compound  symmetry  system  theory  cleavage energy [J/m2]
As2O3  C2  sheet, 2 layers  rVV10  0.28
diphosphorus trisulfide  Pmn2<sub>1</sub>  atomically thin sheet, thickness 1 layer  r2SCAN+D3(BJ)  0.21
In2Ga4Te5Se  Cm  sheet, 1 layer  r2SCAN+D3(BJ)  0.25
Hf3Te2  I4/mmm  sheet, 3 layers  r2SCAN+D3(BJ)  0.57